DFT results

compound	case	method	remark	E_tot w.r.t. the polar form [meV per 4-atom cell]
single SiTe sheet adopting the SnS crystal structure	paraelectric phase, on the ferroelectric lattice	r2SCAN+rVV10	not checked against measurements; the gap closes away from the polar form, so it's sensitive to the k-mesh; the gap closes, so it's sensitive to the k-mesh	145.55
Janus monolayer of SnS-type Ge2SSe with the GeS half above and the GeSe half below	high-symmetry nonpolar form, relaxed lattice	r2SCAN+rVV10	not checked against measurements; the gap closes away from the polar form, so it's sensitive to the k-mesh	209.12